Calculated properties

Calculations on a sheet of Hf4ZrSe8Te2 (Cm, No. 8) (2-layer) with r2SCAN+D3(BJ) yield a mean nearest-neighbour (NN) spacing of 2.692 angstrom, a thickness d from the bottommost to the topmost atom of 10.08 angstrom and an average spacing between neighboring layers of 6.378 angstrom.
Calculations on manganese incorporated on the nickel sublattice in Ti4NiC2 (Cmcm, No. 63) (1/6 substitution) with GGA-PBEsol yield an electronic density of states near the Fermi level (within about 0.4 eV) of 0.600 states/eV per atom.
Calculations on cadmium incorporated on the magnesium sublattice in SrMg4Y3 (P4/mmm, No. 123) (1/16 substitution) with r²SCAN yield a cell parameter a of 5.518 angstrom, a c lattice constant of 7.744 angstrom, a mean dopant-site bond length (CN = 14) of 3.590 angstrom and a change in cell volume per atom of -0.584 %.
With PBE0, we obtain for CdZn7S8 (Pm, No. 6) a calculated largest spacing between adjacent energy levels near the Fermi level of 3.749 eV and a calculated HOMO-LUMO gap of 3.749 eV.
With GGA-PBEsol, we obtain for a neutral oxygen vacancy (next to 1 Fe and 1 Ta) in K3Ta2FeO9 (P-3m1, No. 164) (supercell of 30 atoms) an electronic density of states near the Fermi level (within about 0.4 eV) of 0.138 states/eV per atom, a degree of spin polarisation around EF of -83.41 %, a net spin magnetisation per cell of 6 μ_B and a maximum local spin moment of 2.767 μ_B.
Calculations on MoSi2-type Au2Al with r²SCAN yield a cell parameter a of 9.429 angstrom and a c lattice constant of 17.68 angstrom.
With PET-OMAD-S (machine-learned potential), we obtain for neutral interstitial platinum in Ba2Pt6SnGe (C2/m, No. 12) (30-atom cell, chemical potentials of the pure elements) a formation energy E_f of 0.35 eV.
Calculations on a neutral Mg vacancy in Mg2NiCu3 (R-3m) (24-atom cell) with vdW-DF-cx yield an electronic density of states near the Fermi level (within about 0.4 eV) of 0.425 states/eV per atom.
Calculations on O substituting for N in Ti6CN2 (P42/mnm) (1 in 8) with HSE yield a ΔE_sub of -1.47 eV.
With r²SCAN, we obtain for Mg4ZnNi3O8 (P-6m2, No. 187) a maximum local spin moment of 1.662 μ_B.
With HSE, we obtain for the LiCo6Ge6(10-11) surface (P6/mmm, No. 191) (slab thickness = 11.2 Å) a calculated energy band gap of 0.00 eV.
Calculations on the (001) surface of MgIn8 (I4/mmm) (4.9 Å film) with r2SCAN+SOC yield a surface energy per unit area of 0.44 J/m2.
Calculations on the Fe2Co4CGe2(101) surface (I4/mmm, No. 139) (slab thickness = 12.4 Å) with GGA-PBEsol (remark: doubtful) yield a mean nearest-neighbour (NN) spacing of 1.982 angstrom, a z_max − z_min of the slab's atomic positions of 10.65 angstrom and a smallest interatomic separation of 1.829 angstrom.
Calculations on Y3LuCu4C4 (I-42m, No. 121) with GGA-PBEsol yield a ΔHf of -0.19 eV per atom.
Calculations on the (100) surface of CaAu2GaAl (I-4m2) (4.1 Å film) with GGA-PBEsol yield an electronic density of states near the Fermi level (within about 0.2 eV) of 0.945 states/eV per atom.
With DD-r2SCANH, we obtain for Cd4Zn4S7Te (Pm, No. 6) a calculated largest spacing between adjacent energy levels near the Fermi level of 1.835 eV and a calculated HOMO-LUMO gap of 1.835 eV.